The Ga_Zr defect in monoclinic zirconium dioxide (spin-polarized, total moment 2 μB at charge state +1 and 1 μB at charge state 0, not the lowest-energy structure but a metastable one at charge state +1) was studied in HISS (remark: the same atoms are lower as another defect; the host also self-traps holes; from an extrapolated curve; such barriers missed their lab check, and real ones can be far lower), where its hole capture barrier Eb (classical, CCD, initial charge state q = 0) equals 0.03 eV and its ΔEb for h⁺ capture (Marcus), initial charge state 0 equals 0.04 eV.